First-principles data

[r2SCAN meta-GGA] Hf1 Si4 Ti1 Zr2 (Pm) (remark: doubtful: the average over energy may be far from the value at the Fermi level itself, and can even change the other way): density of electronic states g(E) within roughly 0.4 eV on either side of the Fermi level = 0.312 states/eV per atom
[r²SCAN+rVV10] Nb2 Re2 Se7 Te1 (Pm): density of electronic states g(E) within roughly 0.4 eV on either side of the Fermi level = 0.493 states/eV per atom
[DFT-LDA] MoReS2Te2 (Imm2): density of electronic states g(E) within roughly 0.4 eV on either side of the Fermi level = 0.434 states/eV per atom
[DFT (PBEsol)] Pd4S5F3 (Imm2), at 12 GPa: density of electronic states g(E) within roughly 0.4 eV on either side of the Fermi level = 0.575 states/eV per atom